Calculated properties

formula & space group & system & method & remark & result \\
\hline
monoclinic HfO2 & P21/c & S on O's site next to Y on Hf's site, charge -1, on the O site with 3 Hf at 2.04 to 2.14 Å, atom: S with 4 Hf at 2.38 to 3.17 Å, 8 O at 2.66 to 2.99 Å and 1 Y at 2.67 Å, part of the defect & r2SCAN ΔSCF & such values missed their lab check, which had only other elements & S 2p BE shift referenced to the sulfur-on-oxygen defect with charge 0 -0.33 eV; S 2p initial-state CLS vs. S_O (q = 0) -0.33 eV; core-hole screening contribution to the S 2p binding-energy shift with respect to substitutional S_O with charge 0 0.00 eV \\
amorphous HfO$_2$/monolayer MoS$_2$ stack & - & S atom (bonded to 3 Mo at 2.35 to 2.37 Å; 3.1 Å from the defect's centre; 1.5 Å into the monolayer MoS2 from the other interface) at an S vacancy (charge -2; spin moment 2 μB; 1.5 Å into the monolayer MoS2 from the interface) in a stack & HSE06 ΔSCF on HSE06+D3(BJ) geometries & atoms' shifts narrowly missed their lab check; one small model of the interface; the mean of any spin-split line & chemical shift of the S 2p line relative to its mean in defect-free monolayer MoS$_2$ -1.00 eV \\
4H-SiC & P6$_3$mc & S–Be complex (S$_{\mathrm{C}}$–Be$_{\mathrm{Si}}$), 4H polytype, charge 0, on the C site with 4 Si at 1.89 Å and the Si site with 4 C at 1.89 to 1.90 Å, atom: S with 1 Be at 2.12 Å and 3 Si at 2.16 to 2.17 Å, part of the defect & PBEsol ΔSCF on r2SCAN geometries & such values missed their lab check, which had only other elements & S 2p BE shift referenced to the sulfur-on-carbon defect with charge +2 -1.26 eV \\
zinc-blende ZnS & F-43m & Al on Zn's site, charge +1, atom: S with 1 Al at 2.27 Å and 3 Zn at 2.40 Å, 2.3 Å from the defect & PBEsol ΔSCF on r2SCAN geometries & such values missed their lab check, which had only other elements & S 2p core-level binding energy shift from the defect-free crystal 0.71 eV \\
diamond (C) & - & S–S complex (S$_{\mathrm{C}}$–S$_{\mathrm{C}}$), charge -2, atom: S with 5 C at 1.79 to 1.94 Å and 1 S at 2.34 Å, part of the defect & HSE06 ΔSCF on r2SCAN geometries & such values missed their lab check, which had only other elements; one k-point can split like atoms by about 0.3 eV & S 2p BE shift referenced to the sulfur-on-carbon defect with charge +2 -6.93 eV \\